Computed values

1. Al1 Ni1 (space group #221), Ga dopant on a Ni site (Ga_{Ni}): PBEsol on r2SCAN geometries (remark: not checked against measurements) Ga impurity formation energy, referenced to bulk Ga and bulk Ni 1.76 eV
2. an extra Ga atom in hydrogenated amorphous silicon nitride (SiN:H) with 20% H, charge +3, Fermi level at mid-gap, mean over cells' lowest sites: r2SCAN+rVV10 on r2SCAN geometries (remark: not checked against measurements; the glass is a bond-switching model; the glass settled further in some cells; the guest binds to a flaw of the glass in some cells) solution energy referenced to bulk Ga 4.66 eV, solution energy (atomic Ga reference) 1.63 eV
3. amorphous HfAl2O5, one He atom, at one cell's lowest site, centred 2.44 Å from the nearest atom of the undisturbed glass, closest contact He to O 2.51 Å: r2SCAN on r2SCAN+rVV10 geometries (remark: not checked against measurements; a learned potential made the glass) E_sol (vs. free gas, < 0 if bound) 0.20 eV
4. N6 Ta5 (space group #193), Al in an interstitial position (Al_{i}): PBEsol on r2SCAN geometries (remark: not checked against measurements) solution energy of Al relative to bulk Al 0.61 eV
5. Si22C22O33H66 supercell representing low-k OSG (SiCOH) with one terminal methyl per Si, one NH3 molecule, most stable location in one simulation box, center-to-nearest-atom distance in undisturbed glass: 2.51 Å, shortest contact: H···O 2.35 Å: PBE0-D3(BJ) on r2SCAN+rVV10 geometries (remark: not checked against measurements; the glass is a bond-switching model) E_sol (vs. free gas, < 0 if bound) -0.45 eV
6. RuAl (space group Pm-3m), Fe on Al's site, rich limits set by the pure elements or spontaneous vacancies, ignoring other compounds: RPBE on r2SCAN geometries (remark: not checked against measurements) dissolution energy of Fe from bulk Fe (Ru-rich) -0.03 eV, dissolution energy of Fe from bulk Fe (Al-rich) 1.24 eV
7. Sn atom inserted into amorphous W2C, inserted into the largest voids, then relaxed, average over sites: r²SCAN (remark: not checked against measurements; a learned potential made the glass) solution energy referenced to bulk Sn 2.38 eV
8. Al3 Ti1 (space group #139), Li dopant on a Ti site (Li_{Ti}): RPBE on r2SCAN geometries (remark: not checked against measurements) Li impurity formation energy, referenced to bulk Li and bulk Ti 1.47 eV
9. WN (space group Pm-3m), Ni on N's site, rich limits set by the pure elements or spontaneous vacancies, ignoring other compounds: PBEsol on r2SCAN geometries (remark: not checked against measurements) dissolution energy of Ni from bulk Ni (W-rich) 1.87 eV, dissolution energy of Ni from bulk Ni (N-rich) 2.96 eV
10. one excess Zn atom in hydrogenated a-SiN at 20 at.% H, charge q = +2, EF − E_VBM = Eg/2, mean of the per-cell minimum-energy sites: r²SCAN (remark: not checked against measurements; the glass is a bond-switching model; the guest binds to a flaw of the glass in some cells) solution energy referenced to bulk Zn 2.30 eV, solution energy (atomic Zn reference) 0.82 eV
11. amorphous hydrogenated carbon (a-C:H) containing 36 at.% hydrogen (C96H54 model), one He atom, most stable location in one simulation box, center-to-nearest-atom distance in undisturbed glass: 2.77 Å, shortest contact: He···H 2.77 Å: r2SCAN on r2SCAN+rVV10 geometries (remark: not checked against measurements; the glass is a bond-switching model) E_sol (vs. free gas, < 0 if bound) 0.00 eV
12. an extra La atom in amorphous SiBCN with 8% H, charge +3, Fermi level at mid-gap, mean over cells' lowest sites: HSE06 on r2SCAN geometries (remark: not checked against measurements; the glass is a bond-switching model; the guest binds to a flaw of the glass in some cells; the glass settled further in some cells; this method may prefer other sites) solution energy (atomic La reference) -6.09 eV